[r2SCAN] Au4IrO4 (C2/m): largest site-resolved magnetic moment = 0.77 μB, net magnetization = 0.00 T, absolute value of the spin polarization at EF = 0.0 %